Formula  System  Functional  Remark  Quadrupole coupling C_Q of ¹⁷O [MHz]
amorphous InGaZnO4 of low density (5.24 g/cm³)  O atom (bonded to 2 In and 2 Zn; 1.77 Å from the defect) at interstitial H (charge +1; as a hydroxyl; nearest metals Zn at 2.4 Å, Zn at 2.4 Å, In at 2.7 Å, In at 2.7 Å and In at 2.7 Å)  LAK on r2SCAN geometries  such values missed their lab check; a learned potential made the glass; the sign means little, as η is near 1  -1.36